Simulation summary

With MACE-MPA-0 (machine-learned potential), we obtain for the (001) face of pyrite-type palladium diselenide (thickness t = 6.2 Å) a surface energy of 0.2 J/m2.

Calculations on the (001) face of Al2CoNi2 (I4/mmm) (thickness t = 7.2 Å) with mBEEF (remark: doubtful: it includes the strain energy of another functional's geometry) yield a surface energy of 2.2 J/m2.

With PBEsol, we obtain for the (010) face of Ag3Al2Ga (Pmmn) (thickness t = 4.4 Å) a surface energy of 1.2 J/m2.

With PET-OMat-S (machine-learned potential), we obtain for the (010) face of C4Mo2TiZr (C2/m) (thickness t = 4.6 Å) a surface energy of 2.8 J/m2.